{"formula": "Ti(NH)I3 on the mixed nitrogen/titanium-terminated TiN (100) surface", "xc": "rev-vdW-DF2", "smallest bond length between Ti of the adsorbate and N of the surface [Å]": 1.98, "minimum Ti(ads)-Ti(surf) bond distance [Å]": 2.83, "smallest bond length between I of the adsorbate and Ti of the surface [Å]": 2.89, "smallest bond length between N of the adsorbate and Ti of the surface [Å]": 2.00, "longest Ti-I bond length in the adsorbate [Å]": 2.90, "internal Ti-N bond length of the adsorbate [Å]": 1.83}